adsorbed CH<sub>3</sub>Br on Mo(321)
functional: rev-vdW-DF2
zero-point energy change on adsorption: 0 eV
net Bader charge on the adsorbate: -0.09 e
work function change on adsorption (one adsorbate per 1.11 nm²): -0.64 eV
highest harmonic wavenumber of the adsorbate: 3118 cm-1

Fe(OAc)<sub>2</sub> → Fe(OAc) + OAc (gas phase)
functional: PBE0-D3(BJ)//ωB97X-D3(BJ)
remark: not checked against measurements; a ground state's spin is unsure
bond dissociation energy at 0 K: 4.67 eV

polar o-phase (Pca21) Hf<sub>0.5</sub>Zr<sub>0.5</sub>O<sub>2</sub> (001) layer between two grounded Co-terminated CoSi<sub>2</sub> (001) contacts, 8 cation planes thick, ordered alloy, fluorite-type CoSi2 strained to fit the film, abrupt single-domain model, polarization counted from cubic fluorite, polarized from bottom to top, with one O vacancy in the outermost layer at the top interface, one per 53 Å², neutral cell
functional: r2SCAN+rVV10
remark: not checked against measurements; the electrode is strained by up to 5.1%
vacancy formation energy (relative to O2 at 0 K, uncorrected): 5.12 eV
number of electrons that the defect gives the bottom electrode's own atoms (Bader): 0.06
number of electrons that the defect gives the top electrode's own atoms (Bader): 0.76

TiN(111)/o-Hf<sub>0.5</sub>Zr<sub>0.5</sub>O<sub>2</sub>/TiN(111) heterostructure with extra O at an areal density of 5.6 nm⁻², Ti atom (bonded to 3 N at 2.06 to 2.13 Å, 1 C at 2.08 Å and 2 O at 2.14 to 2.23 Å; bonded to the added C; in the electrode's outer plane that the polarization points towards) at C on O's site (1.4 Å outside the electrode's outer plane that the polarization points towards) in a stack
functional: LAK ΔSCF on r2SCAN geometries
remark: atoms' shifts narrowly missed their lab check; one small model of the interface; the oxide has a head-to-head domain wall
core-level Ti 2p binding-energy shift (relative to the same atom without the defect): -0.06 eV

amorphous InGaO_x (In/Ga = 1/1), In atom (bonded to 5 O; 3.80 Å from the defect) at an O vacancy holding one H (charge +1; as H on metal; the missing O was bonded to 1 In and 3 Ga; nearest metals Ga at 1.8 Å, In at 2.0 Å, Ga at 2.5 Å, Ga at 2.7 Å and Ga at 3.0 Å)
functional: HSE06 on r2SCAN geometries
remark: such values missed their lab check, which had only other elements; a learned potential made the glass
quadrupole coupling C_Q of ¹¹⁵In: -317 MHz

gas-phase dissociative electron attachment e⁻ + InMeF → InMe⁻ + F
functional: CCSD(T)//ωB97X-D3(BJ)
remark: not checked against measurements
thermochemical threshold energy at 0 K: 3.46 eV

La/Ta co-substituted ZrO<sub>2</sub> (monoclinic, P21/c) with cation fractions of 6.25% and 6.25%, respectively, epitaxially strained to the (001) plane of the polar phase at -2% biaxial strain, in its own lowest-energy orientation, single Zr<sub>28</sub>La<sub>2</sub>Ta<sub>2</sub>O<sub>64</sub> SQS
functional: LDA
remark: not checked against measurements
mean static permittivity (at fixed strain): 19.6
static permittivity normal to the film (at fixed strain, with its long axis along the film's normal and its twofold axis in the film's plane): 16.6
mean optical permittivity: 5.38
lowest principal static permittivity (at fixed strain): 16.4
middle principal static permittivity (at fixed strain): 20.6
highest principal static permittivity (at fixed strain): 21.9

amorphous In-Ga-Zn oxide (In:Ga:Zn = 5:1:3), O atom (bonded to 3 In; to 3 In and 1 Zn without the defect; 2.19 Å from the defect) at an O vacancy (charge +2; the missing O was bonded to 3 In; nearest metals In at 2.1 Å, In at 2.4 Å, In at 2.5 Å, Ga at 3.1 Å and Zn at 3.5 Å)
functional: r2SCAN
remark: such values missed their lab check; a learned potential made the glass
quadrupole coupling C_Q of ¹⁷O: 6.39 MHz
field-gradient asymmetry η: 0.33

gas-phase reaction Mg(acac)2(C2H4) → Mg(acac)2 + C2H4, acac: acetylacetonato
functional: ωB97M-V//PBE0-D3(BJ)
remark: not checked against measurements; a ligand is only loosely held
bond dissociation enthalpy at 298 K: 13.4 kJ/mol
Gibbs energy of reaction at 298 K and 1 bar: -22 kJ/mol
Gibbs energy of reaction at 500 K and 1 bar: -49 kJ/mol
Gibbs energy of reaction at 700 K and 1 bar: -76 kJ/mol

dissociation of BH(CO)⁺ into BH and CO⁺ in the gas phase
functional: ωB97M-V//ωB97X-D3(BJ)
remark: not checked against measurements; unsure, as CCSD(T) disagrees
dissociation energy at 0 K: 6.92 eV

amorphous 1:3:2 indium-gallium-zinc oxide, O atom (bonded to 2 Ga; to 3 Ga without the defect; 2.14 Å from the defect) at interstitial H (charge +1; as a hydroxyl; nearest metals Ga at 2.5 Å, Zn at 2.7 Å, In at 2.8 Å, Ga at 3.4 Å and Ga at 3.4 Å)
functional: r2SCAN
remark: such values missed their lab check; a learned potential made the glass; the sign means little, as η is near 1
quadrupole coupling C_Q of ¹⁷O: -6.12 MHz
field-gradient asymmetry η: 0.99

t-phase HfO<sub>2</sub> (space group P42/nmc) with 6.25 cation% Lu and 6.25 cation% Nb, stress-free, Hf<sub>28</sub>Lu<sub>2</sub>Nb<sub>2</sub>O<sub>64</sub> SQS supercell, one configuration
functional: r2SCAN
remark: the same calculation in r2SCAN+rVV10 missed its lab check
energy relative to the polar Pca21 phase: 57.9 meV per formula unit

tetragonal rutile SnO<sub>2</sub>, Si<sub>Sn</sub> defect, charge +1, spin 1/2, about C2v symmetry, nucleus: Sn with 6 O at 2.03 to 2.24 Å, 2.24 Å from the atom with the most spin, mean of 2 alike
functional: HSE06
remark: the isotropic part lacks core polarization
isotropic ¹¹⁹Sn hyperfine coupling a: 100 MHz
axial ¹¹⁹Sn hyperfine coupling b (A∥ = a + 2b): 6.11 MHz

metal-insulator-metal stack (amorphous HfO<sub>2</sub>, TiN(001) electrodes, O excess of 5.2 atoms/nm²), Hf atom (bonded to 6 O at 2.06 to 2.33 Å and 1 N at 2.44 Å; 3.4 Å from the defect's centre; 3.4 Å into the amorphous HfO2 from the electrode's outer plane) at C on O's site (in the electrode's outer plane) in a stack
functional: PBEsol ΔSCF on r2SCAN geometries
remark: atoms' shifts narrowly missed their lab check; one small model of the interface; the stack has a lower, rebuilt form; includes a wider rearrangement of the stack; atoms move off their sites; the frozen core made Hf's shifts 21% too large in test molecules
core-level Hf 4f binding-energy shift (relative to the same atom without the defect): -0.08 eV
initial-state part of the Hf 4f shift (relative to the same atom without the defect): -0.02 eV
final-state (screening) part of the Hf 4f shift (relative to the same atom without the defect): -0.06 eV

Ru(0001) (clean surface), pentakis(dimethylamido)tantalum adsorbed on a full inhibitor layer of aniline (bound by aniline → C6H6N* + ½ H2; 1.9 per nm²), 1.57 nm² of surface per supercell
functional: optB88-vdW//r2SCAN+rVV10
remark: not checked against measurements
molecular adsorption energy (negative if bound): -1.23 eV

one tungsten atom incorporated on the silicon sublattice of ScSi at 0.4 Å below the scandium-terminated (010) face, axes c < a < b
functional: rev-vdW-DF2
remark: this method missed its lab check on pure metals; reference state: run without spin, though it may be magnetic
segregation energy (from the like site 5.4 Å deep, negative if this site is favored): -0.15 eV

amorphous GaZnO_x (Ga/Zn = 2/1), Ga atom (bonded to 4 O; 3.96 Å from the defect) at interstitial H (charge +1; as a hydroxyl; nearest metals Ga at 2.4 Å, Zn at 2.5 Å, Ga at 2.7 Å, Ga at 2.8 Å and Zn at 2.8 Å)
functional: LAK on r2SCAN geometries
remark: such values missed their lab check; a learned potential made the glass
quadrupole coupling C_Q of ⁷¹Ga: -8.4 MHz

cubic SrTiO3 (Pm-3m), Ga on Sr's site
functional: DD-RSH-CAM
remark: this method missed its lab check
transition level above valence band (+1/-1): 3.53 eV
transition level below conduction band (+1/-1): 0.73 eV

gaseous CF3OCF=CF2, name: perfluoro(methyl vinyl ether)
functional: CCSD(T)//ωB97X-D3(BJ)
remark: not checked against measurements
anion vertical detachment energy: 2.19 eV

initially bare Cu(100), after adsorbing 3.9 Br per nm², 1.01 nm² cell
functional: rev-vdW-DF2//r2SCAN+rVV10
remark: r2SCAN+rVV10 missed its lab check on level shifts
work function: 4.89 eV
change in work function from the unmodified surface: 0.13 eV

amorphous HfO2 with 6.7 OH per nm², reaction C5H13O3Si* + H2 → C5H14O3Si + H* at a full inhibitor layer of trimethoxy(propyl)silane (bound by Si(nPr)(OMe)3 + H* → SiC5H13O2* + CH4O; 2.5 per nm²), 1.19 nm² cell, gas at 10 Pa
functional: transition-state theory on r2SCAN+rVV10
remark: this method missed its lab check on layers' densities and losses; one patch of a glass that a learned potential made; the reference surface relaxed to a lower form; with estimated vibrations
Arrhenius activation energy of desorption of the gaseous product (250 °C): 1.12 eV
log10 of the prefactor of desorption of the gaseous product in s⁻¹ (250 °C): 21.3
log10 of the rate constant of desorption of the gaseous product in s⁻¹ (250 °C): 10.5

amorphous InGaO_x (In/Ga = 2/1), In atom (neighbours O at 2.13, 2.14, 2.16, 2.19 and 2.23 Å; nearest metal Ga at 3.02 Å; 4.88 Å from the defect) at an O vacancy holding one H (charge 0; as H on metal; the missing O was bonded to 2 In and 2 Ga; nearest metals Ga at 1.9 Å, Ga at 2.1 Å, In at 2.2 Å, In at 2.6 Å and Ga at 3.4 Å)
functional: r2SCAN
remark: a learned potential made the glass; it may ionize in a larger cell; this form is never the stable one in HSE06
net s spin on the atom (in its PAW sphere): 0.006 electrons
net p spin on the atom (in its PAW sphere): 0.002 electrons
net d spin on the atom (in its PAW sphere): 0.001 electrons

electron-impact ion-pair formation from gas-phase MoFCl giving MoF⁺ and Cl⁻
functional: ωB97M-V//ωB97X-D3(BJ)
remark: not checked against measurements
thermochemical threshold energy at 0 K: 8.37 eV

dissociative ionization of gaseous Rh(NH<sub>3</sub>) by electron impact yielding Rh⁺ + NH<sub>3</sub> + 2 e⁻
functional: r2SCAN-D4//ωB97X-D3(BJ)
remark: not checked against measurements; an atom's spin-orbit lowering may be too small
thermochemical threshold energy at 0 K: 8.49 eV

polar o-ZrO<sub>2</sub> co-doped on the cation sublattice with Ga (6.25%) and Ta (6.25%), σ = 0, Zr<sub>28</sub>Ga<sub>2</sub>Ta<sub>2</sub>O<sub>64</sub> SQS (one configuration), homogeneous P reversal through P4_2/nmc
functional: r2SCAN+rVV10
mean travel of the anions relative to the cations: 0.518 Å
effective charge of an anion over its travel: -1.97 e

α-cristobalite SiO2(101) with 4.9 single silanols per nm², surface O atom (bonded to 2 Si, and to La of the adsorbate; 1.7 Å below the adsorbate-free surface's top heavy atom) beside the adsorbed product of the step La-O-H* + Hf(NMe2)4 → La-O-Hf(NMe2)3* + HNMe2 (earlier: LaCp3 binds at O-H and loses Cp as CpH, then H2O replaces the grafted group's Cp with OH, releasing CpH (twice)), coverage 0.61 per nm²
functional: HSE06 ΔSCF on r2SCAN+rVV10 geometries
remark: its lab check passed, but had no case like this; the product may have lower forms
core-level O 1s binding energy (from the vacuum level of the adsorbate-free surface, calibrated to one measured line): 538.15 eV
core-level O 1s binding-energy shift (relative to the substrate's own line): 0.19 eV

the gas-phase dissociative electron attachment e⁻ + Si(OMe)(OEt) → Si(OEt) + OCH3⁻
functional: r2SCAN-D4//ωB97X-D3(BJ)
remark: not checked against measurements
thermochemical threshold energy at 0 K: 3.12 eV

amorphous In-Ga-Zn oxide (In:Ga:Zn = 2:1:1), O atom (bonded to 2 In and 2 Ga; 3.34 Å from the defect) at interstitial H (charge +1; as a hydroxyl; nearest metals In at 2.7 Å, In at 2.7 Å, In at 2.8 Å, In at 3.2 Å and Ga at 3.4 Å)
functional: LAK on r2SCAN geometries
remark: such values missed their lab check; a learned potential made the glass
quadrupole coupling C_Q of ¹⁷O: -2.47 MHz

gas-phase dissociation AlH(NMe2)⁺ → AlH + NMe2⁺
functional: ωB97M-V//ωB97X-D3(BJ)
remark: not checked against measurements; a ground state's spin is unsure; the ion is taken intact, though it has a lower isomer
dissociation energy at 0 K: 4.60 eV

amorphous 1:2:1 indium-gallium-zinc oxide, O atom (bonded to 1 In, 1 Ga and 1 Zn; 1.69 Å from the defect) at interstitial H (charge -1; as a hydroxyl; nearest metals Zn at 2.3 Å, Zn at 2.4 Å, Ga at 2.5 Å, In at 2.7 Å and In at 3.0 Å)
functional: LAK on r2SCAN geometries
remark: such values missed their lab check; a learned potential made the glass; metals trap two of the electrons, and in HSE06 such forms are almost never as stable as charge +1
quadrupole coupling C_Q of ¹⁷O: 5.14 MHz

the reaction Ti(NH)Br2* + H* → Ti(NH)Br* + HBr* on N/Ti-terminated TiN(100)
functional: harmonic transition-state theory on r2SCAN+rVV10//rev-vdW-DF2
remark: the same calculation in rev-vdW-DF2 missed its lab check on barriers; freeing the products takes more than this barrier; only an estimate, as no saddle converged; a reactant or product has no intact minimum
log10 of the forward rate constant in s⁻¹ (200 °C, per site at unit coverages): -13.2
log10 of the forward rate constant in s⁻¹ (300 °C, per site at unit coverages): -8.6
log10 of the forward rate constant in s⁻¹ (400 °C, per site at unit coverages): -5.3

gaseous CHF2CF2, name: 1,1,2,2-tetrafluoroethyl radical
functional: binary-encounter-Bethe (BEB) theory on Hartree-Fock orbitals with an ωB97M-V threshold
remark: not checked against measurements
total electron-impact ionization cross section at 12 eV: 0.0750 Å²
total electron-impact ionization cross section at 15 eV: 0.194 Å²
total electron-impact ionization cross section at 20 eV: 0.624 Å²
total electron-impact ionization cross section at 30 eV: 2.55 Å²
total electron-impact ionization cross section at 50 eV: 5.08 Å²
total electron-impact ionization cross section at 70 eV: 6.26 Å²